First-principles data

Na<sub>3</sub>AsS<sub>4</sub> (sodium tetrathioarsenate) in P-42<sub>1</sub>c, under biaxial strain of +2.4% in the (100) plane, other dimensions fixed; DFT (PBE); energy relative to the unstrained cell 3.201 meV/atom; mean in-plane stress, positive in tension 1.104 GPa
TiAs (titanium monoarsenide) in Fm-3m, -3% (001) biaxial strain; DFT (PBE); volume 16.6 Å³/atom
Bi<sub>2</sub>InGaO<sub>6</sub> in P-6m2, pressure: 1.5 GPa; PET-MAD-S 1.6 (machine-learned potential); volume 14.2 Å³/atom
Ga4P3As in Pmm2; DFT-LDA (remark: without LO-TO splitting); highest zone-center phonon 381 cm-1
SnGe3 in P63mc, +3% uniaxial strain along [0001]; GFN1-xTB (tight binding); energy relative to the unstrained cell 6.190 meV/atom; uniaxial stress, positive in tension 2.478 GPa
NaFe<sub>4</sub>Sb<sub>12</sub> in Im-3, +3% (001) biaxial strain; SevenNet-l3i5 (machine-learned potential); volume 23.9 Å³/atom
Ta2NbN3 in P-6, -2% biaxial strain in the (10-10) plane; DFT (PBEsol); energy relative to the unstrained cell 19.32 meV/atom; mean in-plane stress, positive in tension -13.61 GPa
Pb4SnS2Te3 in C2/m, +1% biaxial strain in the (001) plane, other dimensions held; DFT (PBEsol); mean distance to the nearest neighbour 2.999 Å; shortest distance from Te to its first shell of neighbours 3.125 Å; longest distance from Te to its first shell of neighbours 3.299 Å
Zr3TiN4 in Pm-3m; PET-OMat-S (machine-learned potential); volume 11.6 Å³/atom
InSbSeTe<sub>2</sub> in C2/m; DFT-LDA; density of states within about 0.2 eV of the Fermi level 0.286 states/eV per atom
CoAgSi2 in Pmn21; MACE-MPA-0 (machine-learned potential); formation energy 0.03 eV/atom
Mg<sub>3</sub>ZnO<sub>4</sub> in R-3m; revPBE+U; volume 9.7 Å³/atom
SnSi<sub>2</sub>O<sub>6</sub> in C222, +2.4% uniaxial deformation along [010]; MACE-MPA-0 (machine-learned potential); volume 16.6 Å³/atom
CaPbTi2O6 in Pmm2, -0.75% uniaxial strain along [010]; CHGNet 0.3.0 (machine-learned potential) (remark: doubtful: it relaxed to a cell whose proportions differ from the given one's by over 8%); volume 13.7 Å³/atom
Ba3RhSbO7 in I4mm; optB88-vdW; volume 15.6 Å³/atom
CoNi<sub>2</sub>Cu<sub>4</sub> in Imm2; DFT (PBE); longest distance from Co to its first shell of neighbours 2.580 Å
SiGe in P6<sub>3</sub>mc, under biaxial strain of -4.5% in the (0001) plane, other dimensions fixed; DFT (PBEsol); energy relative to the unstrained cell 64.06 meV/atom; mean in-plane stress, positive in tension -11.50 GPa
W<sub>2</sub>MoReS<sub>8</sub> in P-6m2, +1% (0001) biaxial strain; PBE+D3(BJ); density of states within about 0.4 eV of the Fermi level 0.263 states/eV per atom; energy relative to the unstrained cell 2.189 meV/atom; mean in-plane stress, positive in tension 2.012 GPa
Mg<sub>2</sub>CdPAs in P3m1, lattice parameters set to Mg<sub>2</sub>ZnPAs values; PET-OMAD-S (machine-learned potential) (remark: without LO-TO splitting); highest zone-center phonon 340 cm-1
CsCrBr3 in C2/m; DFT (PBE); magnetic moment 0.80 μB/atom
CuGaO<sub>2</sub> (copper(I) gallium oxide) in I4mm, pressure: 12 GPa; r2SCAN+D3(BJ) (remark: doubtful: the average over energy may be far from the value at the Fermi level itself, and can even change the other way); density of states within about 0.2 eV of the Fermi level 0.262 states/eV per atom
BaCaSn<sub>2</sub>O<sub>6</sub> in P4/mmm; DFT (PBE); calculated smallest direct gap 1.611 eV
VAsCl in P3m1, +2% (0001) biaxial strain; PBE+D3(BJ); magnetic moment 0.06 μB/atom
RuAl<sub>2</sub>B<sub>6</sub> in R-3m; DFT (PBE); density 4.713 g/cm³; mean distance to the nearest neighbour 1.953 Å; lattice constant a 5.211 Å; lattice constant c 9.882 Å; mean distance from the Ru site to its 12 nearest neighbours 2.393 Å
eskolaite (chromic oxide), +1% (11-20) biaxial strain; DFT (PBEsol); strain normal to the (11-20) plane -1.061 %
zinc-blende gallium(III) antimonide, +1.6% (110) biaxial strain; PBE+D4; volume 29.6 Å³/atom
TiTa in P-3m1; rSCAN; density of states within about 0.2 eV of the Fermi level 1.327 states/eV per atom; mean Fermi velocity 3.065 10⁵ m/s
ScPb<sub>2</sub>TaO<sub>6</sub> in Pmm2, Pmm2 ordering, 67% unlike pairs; DFT (PBEsol); formation energy -2.44 eV/atom
WSe<sub>3</sub> (tungsten triselenide) in P4/nmm; rev-vdW-DF2 (remark: without LO-TO splitting); highest zone-center phonon 328 cm-1
IrAl<sub>2</sub> in P4/mmm, +1.5% uniaxial deformation along [110]; revTPSS; density of states within about 0.2 eV of the Fermi level 0.332 states/eV per atom; mean Fermi velocity 8.252 10⁵ m/s
ZnPbSi in P6<sub>3</sub>/mmc; MACE-MPA-0 (machine-learned potential) (remark: without LO-TO splitting); highest zone-center phonon 151 cm-1
CoSi (cobalt monosilicide) in P6<sub>3</sub>/mmc, starting prototype: NiAs; DFT (PBEsol); density 5.953 g/cm³; mean distance to the nearest neighbour 2.303 Å; lattice constant a 3.355 Å; lattice constant c 4.979 Å; shortest distance from Co to another atom 2.303 Å [expt.: CoSi (P213): density = 6.56 g/cm³ (300 K)]